According to DFT (PBEsol), the band of the wag of PH2 bonded to Si (one mode per cell) at the reacting site after the step PH3(g) → PH2* + H* (at the two atoms of one dimer (bare Si and bare Si)) on clean Si(001)-(2×1) surface (2.4 nm² supercell) (remark: not checked against measurements; the product may have lower forms) has a surface-normal component of the infrared intensity per cell of 1.2 km/mol.